A-type La$_{2}$O$_{3}$, $\mathrm{Ge_{La}}$–$\mathrm{Si_{La}}$ complex, charge +1, spin 1/2, about C1 symmetry, nucleus: Si with 4 O at 1.64 to 1.67 Å and 2 La at 3.24 to 3.25 Å, part of the defect, 3.73 Å from the atom with the most spin by DD-PBE0 on HSE06 geometries (remark: this charge is never the stable one; the isotropic part lacks core polarization) -> ²⁹Si Fermi contact term -0.36 MHz, A$_{dip}$(²⁹Si) (A∥ = A$_{iso}$ + 2A_dip) -0.36 MHz
baddeleyite-type HfO$_{2}$, $\mathrm{Ta_{Hf}}$–$\mathrm{Y_{Hf}}$ complex, most stable geometry for each charge state by r2SCAN (remark: not checked against measurements) -> relaxation volume in charge state 0 3.5 Å3, dE_f/dε for biaxial strain in the (001) plane, tension positive, q = 0 -59 meV/%, strain derivative of the defect formation energy under uniaxial tension along [100], charge state 0 -21 meV/%
substitutional antimony on an ruthenium site in a-Ru$_{70}$Ta$_{30}$, site average by r2SCAN (remark: not checked against measurements; a learned potential made the glass; only 2 sites gave a value; sites were chosen for an easy hop of the host's atom) -> E$_{b}$(solute–V_Ru), neighbouring pair, positive for attraction 0.58 eV, migration barrier into a neighboring Ru vacancy 0.36 eV
the reaction SiH2* → SiH* + H* on Si/Ti-terminated Ti5Si3(0001) by optB88-vdW//rev-vdW-DF2 (remark: not checked against measurements; the program warned about an electronic state) -> energy of reaction with all species adsorbed separately -0.84 eV
the aqueous cleavage of the Si-N bond of SiF2-NH in the ring SiF2NH(SiH2NH)3 (a cluster model of silicon nitride) by H3PO4, 3 further explicit waters, etchant at 1 mol/L, associative path by ωB97M-V/C-PCM//B3LYP-D4 (remark: this method missed its lab check) -> Gibbs free energy of association of the separated reactants into the reactant complex at 25 °C 29.7 kJ/mol, Gibbs free energy difference ΔG at 25 °C of transition state 1 (Si-O formation accompanied by H transfer) with respect to the sum of the isolated reactants 51.7 kJ/mol, G(first intermediate, adduct) − G(separated reactants) at 25 °C -5.0 kJ/mol, G(INT2, adduct) − G(separated reactants) at 25 °C 1.0 kJ/mol, Gibbs free energy of TS2 (Si–N bond cleavage) relative to the separated reactants at 25 °C 28.7 kJ/mol, Gibbs energy ΔG of the post-reactive complex relative to the reactants at infinite separation (25 °C) -26.0 kJ/mol
the aqueous cleavage of the Si-O bond of SiF3-OSiH3 (a cluster model of SiO2) by HF, 2 further explicit waters, etchant at 1 mol/L, associative path by ωB97M-V/C-PCM//B3LYP-D4 (remark: this method missed its lab check) -> activation free energy at 25 °C (largest rise from the reactants or any earlier minimum) 59.1 kJ/mol, log₁₀(k$_{TST}$/s⁻¹) per bond (25 °C, [etchant] = 1 M) 2.4
Co substituting for Al at the Σ9 (221)[1-10] symmetric tilt grain boundary in CsCl-type RuAl, 1.25 solute atoms per nm² by PBEsol (remark: not checked against measurements) -> segregation energy from the same sort of site in bulk RuAl (negative if bound) at the most stable site -0.54 eV
Si(111) surface with every top-layer Si capped by one OH, after 5.2 OH per nm² are exchanged for Cl, in-plane supercell area: 1.15 nm2 by rev-vdW-DF2//r2SCAN+rVV10 (remark: r2SCAN+rVV10 missed its lab check on level shifts) -> surface-modification-induced change in vacuum level relative to the electrostatic potential at the slab center 1.03 eV